Calculated properties

## β-Si3N4, O_i-O_i associate, energetically preferred configuration in each charge state
r²SCAN results
remark: the supercell may bias an open shell's anisotropy; not checked against measurements
lowest principal value of the force dipole tensor at defect charge q = -1, Fermi level at the top of the valence band (positive when it dilates the crystal): 7.5 eV
second-largest principal value of the elastic dipole tensor Pij at q = -1 with the Fermi level at the valence band edge (positive sign for expansion): 19.0 eV
highest elastic dipole principal value for the defect with charge -1, Fermi level at the top of the valence band (expansion positive): 30.0 eV

## theta-CuAl2 (I4/mcm), Co on Cu's site
GGA-PBEsol results
remark: not checked against measurements
algebraically smallest eigenvalue of Pij, the elastic dipole tensor (positive if the crystal expands): -3.3 eV
second-largest principal component of the elastic dipole tensor (positive if the defect expands the lattice): -2.1 eV
highest principal component of the elastic dipole tensor, P_max (positive for expansion of the host): -2.1 eV

## baddeleyite (ZrO2), Nb_Zr defect, energetically preferred configuration in each charge state
DD-r2SCAN results
remark: not checked against measurements
lowest principal value of the force dipole tensor at defect charge q = +1, Fermi level at the top of the valence band (positive when it dilates the crystal): -9.3 eV
second-largest principal value of the elastic dipole tensor Pij at q = +1 with the Fermi level at the valence band edge (positive sign for expansion): -5.4 eV
highest elastic dipole principal value for the defect with charge +1, Fermi level at the top of the valence band (expansion positive): -3.2 eV

## rhombohedral LaAlO3, Mg_Al defect, energetically preferred configuration in each charge state
HSE results
remark: rough, as the host's stress is far from linear; the supercell may bias an open shell's anisotropy; not checked against measurements
lowest principal value of the force dipole tensor at defect charge q = +1, Fermi level at the top of the valence band (positive when it dilates the crystal): 3.4 eV
second-largest principal value of the elastic dipole tensor Pij at q = +1 with the Fermi level at the valence band edge (positive sign for expansion): 11.3 eV
highest elastic dipole principal value for the defect with charge +1, Fermi level at the top of the valence band (expansion positive): 17.6 eV

## α-quartz SiO2 (P3_221), Be_Si defect, energetically preferred configuration in each charge state
HSE results
remark: the supercell may bias an open shell's anisotropy; not checked against measurements
lowest principal value of the force dipole tensor at defect charge q = -1, Fermi level at the top of the valence band (positive when it dilates the crystal): -3.6 eV
second-largest principal value of the elastic dipole tensor Pij at q = -1 with the Fermi level at the valence band edge (positive sign for expansion): 1.3 eV
highest elastic dipole principal value for the defect with charge -1, Fermi level at the top of the valence band (expansion positive): 5.1 eV

## InGaZnO4 (P2/m), Li_Zn-Zn_Ga associate, cations ordered, energetically most favourable configuration at each charge
HSEsol results
remark: not checked against measurements
lowest principal elastic dipole moment at charge 0 (positive sign: defect expands the lattice): 2.5 eV
intermediate principal elastic dipole component, charge 0 (sign convention: positive = expansive): 4.7 eV
elastic dipole tensor, max. principal value (q = 0, > 0 for expansion): 12.9 eV

## monoclinic HfO2 (P2_1/c), W_Hf-V_O associate, energetically preferred configuration in each charge state
DD-r2SCAN results
remark: the supercell may bias an open shell's anisotropy; not checked against measurements
lowest principal value of the force dipole tensor at defect charge q = -1, Fermi level at the top of the valence band (positive when it dilates the crystal): -6.2 eV
second-largest principal value of the elastic dipole tensor Pij at q = -1 with the Fermi level at the valence band edge (positive sign for expansion): 0.4 eV
highest elastic dipole principal value for the defect with charge -1, Fermi level at the top of the valence band (expansion positive): 5.0 eV

## zinc-blende AlAs (F-43m), Si on Al's site next to interstitial H, in its lowest form at each charge
DD-r2SCAN results
remark: the pair may not be bound; not checked against measurements
lowest principal value of the force dipole tensor at defect charge q = +2, Fermi level at the top of the valence band (positive when it dilates the crystal): 2.1 eV
second-largest principal value of the elastic dipole tensor Pij at q = +2 with the Fermi level at the valence band edge (positive sign for expansion): 2.3 eV
highest elastic dipole principal value for the defect with charge +2, Fermi level at the top of the valence band (expansion positive): 5.8 eV

## wurtzite GaN (P6_3mc), Au_Ga defect, energetically preferred configuration in each charge state
HSE results
remark: not checked against measurements
lowest principal value of the force dipole tensor at defect charge q = +1, Fermi level at the top of the valence band (positive when it dilates the crystal): 8.8 eV
second-largest principal value of the elastic dipole tensor Pij at q = +1 with the Fermi level at the valence band edge (positive sign for expansion): 10.3 eV
highest elastic dipole principal value for the defect with charge +1, Fermi level at the top of the valence band (expansion positive): 10.3 eV

## wurtzite AlN (P63mc), Si on Al's site, in its lowest form at each charge
HSE results
remark: not checked against measurements
lowest principal value of the force dipole tensor at defect charge q = +1, Fermi level at the top of the valence band (positive when it dilates the crystal): -8.3 eV
second-largest principal value of the elastic dipole tensor Pij at q = +1 with the Fermi level at the valence band edge (positive sign for expansion): -8.3 eV
highest elastic dipole principal value for the defect with charge +1, Fermi level at the top of the valence band (expansion positive): 1.8 eV

## 4H-SiC (P63mc), interstitial Cu, in its lowest form at each charge
DD-r2SCAN results
remark: not checked against measurements
lowest principal value of the force dipole tensor at defect charge q = +1, Fermi level at the top of the valence band (positive when it dilates the crystal): 11.7 eV
second-largest principal value of the elastic dipole tensor Pij at q = +1 with the Fermi level at the valence band edge (positive sign for expansion): 16.2 eV
highest elastic dipole principal value for the defect with charge +1, Fermi level at the top of the valence band (expansion positive): 16.2 eV

## alpha-quartz GeO2, V_Ge defect, energetically preferred configuration in each charge state
HSE results
remark: depends on the cell's size; not checked against measurements
lowest principal elastic dipole moment at charge 0 (positive sign: defect expands the lattice): -22.3 eV
intermediate principal elastic dipole component, charge 0 (sign convention: positive = expansive): 2.6 eV
elastic dipole tensor, max. principal value (q = 0, > 0 for expansion): 7.3 eV

## MgO (Fm-3m), Ni_Mg-V_Mg associate, ground-state configuration along the migration path
GGA-PBEsol results
remark: a rival form or path lies close; the supercell may bias an open shell's anisotropy; not checked against measurements
lowest principal value of the force dipole tensor at defect charge q = -2, Fermi level at the top of the valence band (positive when it dilates the crystal): 2.2 eV
second-largest principal value of the elastic dipole tensor Pij at q = -2 with the Fermi level at the valence band edge (positive sign for expansion): 3.0 eV
highest elastic dipole principal value for the defect with charge -2, Fermi level at the top of the valence band (expansion positive): 3.0 eV

## rock-salt ZrN (Fm-3m), O on N's site next to a vacancy of N, in the lowest form on its migration path
GGA-PBEsol results
remark: a rival form or path lies close; not checked against measurements
algebraically smallest eigenvalue of Pij, the elastic dipole tensor (positive if the crystal expands): 0.0 eV
second-largest principal component of the elastic dipole tensor (positive if the defect expands the lattice): 0.5 eV
highest principal component of the elastic dipole tensor, P_max (positive for expansion of the host): 0.7 eV

## MnP-type NiSi (Pnma), Y_Ni defect
GGA-PBEsol results
remark: not checked against measurements
algebraically smallest eigenvalue of Pij, the elastic dipole tensor (positive if the crystal expands): 13.4 eV
second-largest principal component of the elastic dipole tensor (positive if the defect expands the lattice): 23.2 eV
highest principal component of the elastic dipole tensor, P_max (positive for expansion of the host): 34.7 eV

## c-Si, B_Si-Sb_Si associate, energetically preferred configuration in each charge state
DD-r2SCAN results
lowest principal elastic dipole moment at charge 0 (positive sign: defect expands the lattice): -4.0 eV
intermediate principal elastic dipole component, charge 0 (sign convention: positive = expansive): -4.0 eV
elastic dipole tensor, max. principal value (q = 0, > 0 for expansion): -2.5 eV

## C (Fd-3m), B_C-H_i associate, energetically preferred configuration in each charge state
r²SCAN results
lowest principal elastic dipole moment at charge 0 (positive sign: defect expands the lattice): 9.2 eV
intermediate principal elastic dipole component, charge 0 (sign convention: positive = expansive): 10.7 eV
elastic dipole tensor, max. principal value (q = 0, > 0 for expansion): 17.5 eV

## hexagonal close-packed Ru, Nb_Ru defect
r²SCAN results
remark: the same calculation in PBEsol missed its lab check
algebraically smallest eigenvalue of Pij, the elastic dipole tensor (positive if the crystal expands): 7.9 eV
second-largest principal component of the elastic dipole tensor (positive if the defect expands the lattice): 7.9 eV
highest principal component of the elastic dipole tensor, P_max (positive for expansion of the host): 10.1 eV

## alpha-Ge, Y_Ge defect, energetically preferred configuration in each charge state
HSE results
lowest principal value of the force dipole tensor at defect charge q = -1, Fermi level at the top of the valence band (positive when it dilates the crystal): -0.1 eV
second-largest principal value of the elastic dipole tensor Pij at q = -1 with the Fermi level at the valence band edge (positive sign for expansion): 7.4 eV
highest elastic dipole principal value for the defect with charge -1, Fermi level at the top of the valence band (expansion positive): 7.4 eV

## monoclinic Ga<sub>2</sub>O<sub>3</sub>, technetium replacing gallium, charge-state-specific ground-state geometry
HSE results
remark: the supercell may bias an open shell's anisotropy; not checked against measurements
lowest principal value of the force dipole tensor at defect charge q = +2, Fermi level at the top of the valence band (positive when it dilates the crystal): 1.7 eV
second-largest principal value of the elastic dipole tensor Pij at q = +2 with the Fermi level at the valence band edge (positive sign for expansion): 4.1 eV
highest elastic dipole principal value for the defect with charge +2, Fermi level at the top of the valence band (expansion positive): 6.5 eV

## hexagonal La2O3 (P-3m1), interstitial W, in the lowest form on its migration path
r²SCAN results
remark: not checked against measurements
lowest principal value of the force dipole tensor at defect charge q = +2, Fermi level at the top of the valence band (positive when it dilates the crystal): 5.0 eV
second-largest principal value of the elastic dipole tensor Pij at q = +2 with the Fermi level at the valence band edge (positive sign for expansion): 5.0 eV
highest elastic dipole principal value for the defect with charge +2, Fermi level at the top of the valence band (expansion positive): 7.5 eV

## c-In2O3, Fe_In defect, energetically preferred configuration in each charge state
DD-r2SCAN results
remark: the supercell may bias an open shell's anisotropy; not checked against measurements
lowest principal elastic dipole moment at charge 0 (positive sign: defect expands the lattice): -8.2 eV
intermediate principal elastic dipole component, charge 0 (sign convention: positive = expansive): -7.8 eV
elastic dipole tensor, max. principal value (q = 0, > 0 for expansion): -6.9 eV

## BN (F-43m), Ni_B defect, energetically preferred configuration in each charge state
DD-r2SCAN results
remark: not checked against measurements
lowest principal value of the force dipole tensor at defect charge q = +1, Fermi level at the top of the valence band (positive when it dilates the crystal): 14.9 eV
second-largest principal value of the elastic dipole tensor Pij at q = +1 with the Fermi level at the valence band edge (positive sign for expansion): 23.6 eV
highest elastic dipole principal value for the defect with charge +1, Fermi level at the top of the valence band (expansion positive): 23.6 eV

## HfSiO4 (I4_1/amd), F_O-V_Hf associate, energetically preferred configuration in each charge state
DD-r2SCAN results
remark: not checked against measurements
lowest principal value of the force dipole tensor at defect charge q = -3, Fermi level at the top of the valence band (positive when it dilates the crystal): 10.6 eV
second-largest principal value of the elastic dipole tensor Pij at q = -3 with the Fermi level at the valence band edge (positive sign for expansion): 12.9 eV
highest elastic dipole principal value for the defect with charge -3, Fermi level at the top of the valence band (expansion positive): 22.3 eV